Calculated properties

r2SCAN+rVV10 gives Al-substituted rutile TiO₂ with interstitial hydrogen (8-f.u. supercell, 1 Al_Ti, 1 H_i) ((101) film strained to lattice-match SnO₂, minimum-energy configuration among those sampled, P1 space group) (remark: not checked against measurements; for one orientation of the dopants) an effective number of neighbours coordinating titanium of 5.2, a largest Ti displacement magnitude u_max from ideal positions of 0.31 Å, a largest O displacement magnitude u_max from ideal positions of 0.20 Å, an average H bond length of 0.975 Å, a d_min of H bonds of 0.975 Å and an effective number of neighbours coordinating hydrogen of 1.
r2SCAN+rVV10 predicts that an unsupported 8-cation-layer ZrO₂ (1̄01) slab cleaved from the monoclinic P21/c phase (added O coverage of 3 per 35 Å² on each face, bound as peroxide) (remark: not checked against measurements) has a diagonal component of the surface stress tensor along the 5.23 Å cell edge (tension positive) of -0.64 N/m, a surface stress τ transverse to the 5.23 Å unit-cell edge (τ > 0 tensile) of 1.51 N/m and an abs. shear surface stress (along the 5.23 Å cell axis) of 0.01 N/m.